crystal	space group	case	expt.	theory	remark	result
Co<sub>4</sub>Ni<sub>3</sub>	I4/mmm	-	-	r2SCAN	-	density of states within about 0.2 eV of the Fermi energy 0.869 states/eV per atom; near-E<sub>F</sub> spin polarization -66.98 %; maximum site-projected spin moment 1.892 Bohr magnetons
CaMgPH	R-3m	-1% biaxial strain in the (0001) plane	-	DD-PBE0	-	calculated minimum direct band gap 3.159 eV
HgCdSTe	R3m	-1% biaxial strain in the (0001) plane	-	rev-vdW-DF2	-	average volume per atom 31.0 A^3/atom
CoAu<sub>2</sub>In	Pmmm	-	-	HSE06	-	magnetic moment 0.00 Bohr magnetons per atom
Ta<sub>5</sub>V<sub>2</sub>	R-3m	-	-	PBEsol	-	density of states within about 0.2 eV of the Fermi energy 1.465 states/eV per atom
MoPdB<sub>2</sub>	Pnma	-	-	r2SCAN	-	density ρ 8.713 g/cm^3; nearest-neighbor distance averaged over all atoms 2.039 Å; lattice parameter a 5.277 Å; unit-cell parameter b 3.157 Å; lattice parameter c 10.25 Å; Pd-site bond length averaged over the 5 nearest neighbours 2.291 Å
Rb3Nb2S11	C2/c	on the lattice of K3Nb2S11	-	PBEsol	doubtful	directionally averaged hole effective mass (harmonic mean) 6.964 m₀
SrB<sub>6</sub>	Pm-3m	-	density 3.42 g/cm³ (X-ray density), a = 4.193 Å	r2SCAN	-	density ρ 3.445 g/cm^3; nearest-neighbor distance averaged over all atoms 1.901 Å; lattice parameter a 4.189 Å; Sr-site bond length averaged over the 24 nearest neighbours 3.082 Å